First-principles data

Calculations on gaseous TaCl4(OMe) (name: tetrachloro(methoxo)tantalum) with ωB97X-D3(BJ) yield a shortest Ta–Cl bond length (central atom to ligand) of 2.281 angstrom, a max. central atom-ligand distance d(Ta-Cl) of 2.335 angstrom, a distance between the tantalum and oxygen atoms of 1.844 angstrom, a smallest ∠(Cl–Ta–Cl) of 87 degrees, a maximum bond angle θ(Cl-Ta-Cl) of 122 degrees and a smallest chlorine–tantalum–oxygen angle of 86 degrees.
With ωB97X-D3(BJ), we obtain for gaseous TaCl4(NMe2)⁻ (doublet, anion of: tetrachloro(dimethylamido)tantalum) a shortest Ta–Cl bond length (central atom to ligand) of 2.372 angstrom, a max. central atom-ligand distance d(Ta-Cl) of 2.432 angstrom, a distance between the tantalum and nitrogen atoms of 1.962 angstrom, a smallest ∠(Cl–Ta–Cl) of 88 degrees, a maximum bond angle θ(Cl-Ta-Cl) of 171 degrees and a smallest chlorine–tantalum–nitrogen angle of 94 degrees.